Calculated properties

Calculations on Mg₂SeTe (space group I-42d) (+2.4% equibiaxial strain in (001), other strain components zero) with r2SCAN yield a ⟨dNN⟩ of 2.683 Å, a shortest Se–X distance (X in the first shell) of 2.634 Å and a longest Se–X distance (X = first-shell neighbor) of 2.634 Å.
With r²SCAN+D3(BJ), we obtain for SiSe₂F₅ (space group C2/m) (applied [100]–[010] shear of +2.25%) a ⟨dNN⟩ of 1.841 Å, a shortest Se–X distance (X in the first shell) of 2.344 Å and a longest Se–X distance (X = first-shell neighbor) of 2.730 Å.
With PBEsol, we obtain for GdSnAl3 (space group I4mm) (on the lattice of GdGaAl3) a ⟨dNN⟩ of 2.630 Å and an average Sn-site bond length (5 nearest neighbors) of 2.650 Å.
Calculations on Ca₂AuBi (space group Fm-3m) (-2.25% equibiaxial strain in (001), other strain components zero) with HSE06 yield a ⟨dNN⟩ of 3.246 Å, a shortest Au–X distance (X in the first shell) of 3.246 Å and a longest Au–X distance (X = first-shell neighbor) of 3.246 Å.
With PBEsol, we obtain for ScGaN₂ (space group R-3m) (in the ScInN₂ lattice) a ⟨dNN⟩ of 2.272 Å and an average Ga-site bond length (6 nearest neighbors) of 2.260 Å.
With r2SCAN, we obtain for In₄S₄TeSe (space group Imm2) (applied [010]–[001] shear of +1.5%) a ⟨dNN⟩ of 2.511 Å, a shortest Se–X distance (X in the first shell) of 2.535 Å and a longest Se–X distance (X = first-shell neighbor) of 2.535 Å.
Calculations on CsOsF₆ (space group R-3m) (applied [1-100]–[11-20] shear of +1.2%) with HSE06 yield a ⟨dNN⟩ of 2.042 Å, a shortest F–X distance (X in the first shell) of 1.880 Å and a longest F–X distance (X = first-shell neighbor) of 1.880 Å.
With r2SCAN, we obtain for Ni₂AuIn (space group P4/mmm) (in the Pd₂AuIn lattice) a ⟨dNN⟩ of 2.836 Å and an average Ni-site bond length (12 nearest neighbors) of 2.867 Å.
Calculations on Ga₄PSb₃ (space group R3m) (in the Ga₄PAs₃ lattice) with r2SCAN yield a ⟨dNN⟩ of 2.395 Å and an average Sb-site bond length (4 nearest neighbors) of 2.468 Å.
With PBEsol, we obtain for VS (space group Pnma) (+1% equibiaxial strain in (001), other strain components zero) a ⟨dNN⟩ of 2.313 Å, a shortest S–X distance (X in the first shell) of 2.313 Å and a longest S–X distance (X = first-shell neighbor) of 2.483 Å.
Calculations on MoSi₂ (space group P6₂22) (in the CrSi₂ lattice) with r2SCAN yield a ⟨dNN⟩ of 2.448 Å and an average Mo-site bond length (10 nearest neighbors) of 2.497 Å.
Calculations on LaAuZn2Si (space group Imm2) (on the lattice of LaAuZn2Ge) with r2SCAN yield a ⟨dNN⟩ of 2.674 Å and an average Si-site bond length (5 nearest neighbors) of 2.551 Å.
Calculations on SnGeTiO₆ (space group P312) (in the SnGeSiO₆ lattice) with HSE06 yield a ⟨dNN⟩ of 1.868 Å and an average Ti-site bond length (6 nearest neighbors) of 1.892 Å.
With HSE06+D3, we obtain for H (space group Pa-3) (under 2 GPa) a ⟨dNN⟩ of 0.743 Å, a shortest H–X distance (X in the first shell) of 0.743 Å and a longest H–X distance (X = first-shell neighbor) of 0.743 Å.
Calculations on FeCo₄Zn₃ (space group P4/mmm) with PBEsol yield a ⟨dNN⟩ of 2.430 Å, an a-axis length of 2.820 Å and an average distance from the Zn site to its first coordination shell of 2.580 Å.
Calculations on GaAl₂N₃ (space group I4/mmm) (-2.4% equibiaxial strain in (001), other strain components zero) with r2SCAN yield a ⟨dNN⟩ of 2.002 Å, a shortest Al–X distance (X in the first shell) of 2.002 Å and a longest Al–X distance (X = first-shell neighbor) of 2.069 Å.
With r2SCAN, we obtain for W2Si (space group P-3m1) (on the lattice of W2Al) a ⟨dNN⟩ of 2.714 Å and an average Si-site bond length (14 nearest neighbors) of 2.902 Å.
With r2SCAN, we obtain for Lu₂Ga (space group I4/mmm) (in the Y₂Ga lattice) a ⟨dNN⟩ of 3.118 Å and an average Lu-site bond length (13 nearest neighbors) of 3.462 Å.
With r2SCAN, we obtain for SrHg₂In₂ (space group I4/mmm) (in the SrHg₂Al₂ lattice) a ⟨dNN⟩ of 2.843 Å and an average In-site bond length (4 nearest neighbors) of 2.794 Å.
Calculations on InAl3P3Sb (space group P3m1) (on the lattice of InAl3P3As) with r2SCAN yield a ⟨dNN⟩ of 2.386 Å and an average Sb-site bond length (4 nearest neighbors) of 2.544 Å.
Calculations on Mg₃PBr₃ (space group Pm) (in the Mg₃PCl₃ lattice) with r2SCAN yield a ⟨dNN⟩ of 2.470 Å and an average distance from the Br site to its first coordination shell of 2.588 Å.
With r2SCAN, we obtain for AgCuAl₂O₄ (space group P-6m2) (-3.6% equibiaxial strain in (0001), other strain components zero) a ⟨dNN⟩ of 1.888 Å, a shortest Al–X distance (X in the first shell) of 1.868 Å and a longest Al–X distance (X = first-shell neighbor) of 1.869 Å.
Calculations on ScAlN₂ (space group P4/mmm) (+2.4% equibiaxial strain in (001), other strain components zero) with HSE06 yield a ⟨dNN⟩ of 2.156 Å, a shortest Sc–X distance (X in the first shell) of 2.156 Å and a longest Sc–X distance (X = first-shell neighbor) of 2.204 Å.
With r2SCAN, we obtain for La₃FeSb (space group P4mm) (remark: doubtful) a ⟨dNN⟩ of 2.699 Å.
Calculations on Zr₂Ru (space group P-3m1) (in the Ta₂Ru lattice) with r2SCAN yield a ⟨dNN⟩ of 2.725 Å and an average Zr-site bond length (8 nearest neighbors) of 2.773 Å.
With r2SCAN, we obtain for InGa₂BSb₄ (space group Pm) (+3% equibiaxial strain in (001), other strain components zero) a ⟨dNN⟩ of 2.546 Å, a shortest In–X distance (X in the first shell) of 2.771 Å and a longest In–X distance (X = first-shell neighbor) of 2.834 Å.
Calculations on GaVO₄ (space group C2/m) (in the AlVO₄ lattice) with r2SCAN yield a ⟨dNN⟩ of 1.756 Å and an average Ga-site bond length (6 nearest neighbors) of 1.932 Å.
With PBEsol, we obtain for Al₄N₂PSb (space group Pm) (uniaxial ε_[001] = +1.5%, ε⊥ = 0) a ⟨dNN⟩ of 2.072 Å, a shortest Sb–X distance (X in the first shell) of 2.591 Å and a longest Sb–X distance (X = first-shell neighbor) of 2.650 Å.
With r2SCAN, we obtain for YTiInAl (space group P4mm) (in the YScInAl lattice) a ⟨dNN⟩ of 2.975 Å and an average Ti-site bond length (8 nearest neighbors) of 2.930 Å.
Calculations on Li₃Tl (space group Fm-3m) (+1% equibiaxial strain in (111), other strain components zero) with r2SCAN yield a ⟨dNN⟩ of 2.874 Å, a shortest Li–X distance (X in the first shell) of 2.873 Å and a longest Li–X distance (X = first-shell neighbor) of 2.902 Å.
With r2SCAN, we obtain for HfPd (space group P4/nmm) (remark: doubtful) a ⟨dNN⟩ of 2.749 Å.
Calculations on Li₄Se₃S (space group P3m1) (applied [0001]–[11-20] shear of +5.4%) with HSE06 yield a ⟨dNN⟩ of 2.469 Å, a shortest Li–X distance (X in the first shell) of 2.480 Å and a longest Li–X distance (X = first-shell neighbor) of 2.979 Å.